Crystal, System, Functional, Remark, e²Qq/h (¹⁴N) [MHz], Spin-up minus spin-down electron count in the atom's Voronoi cell [electrons]
beta-trisilicon tetranitride, "phosphorus replacing silicon, charge 0, spin 1/2, about C1 symmetry, nucleus: N with 1 P at 1.69 Å and 2 Si at 1.74 to 1.75 Å, 1.69 Å from the atom with the most spin", r2SCAN on HSE06 geometries, this charge is never the stable one, -3.20, 0.067